Calculated properties

PtMgSrGe2 (I-4m2), +0.75% (001) biaxial strain
functional: PET-MAD-S 1.6 (machine-learned potential)
lowest zone-center optical phonon frequency (negative if imaginary): 59.30 1/cm

AlInLi2SeS3 (P1)
functional: DFT-HSE06
lowest zone-center optical phonon frequency (negative if imaginary): 91.03 1/cm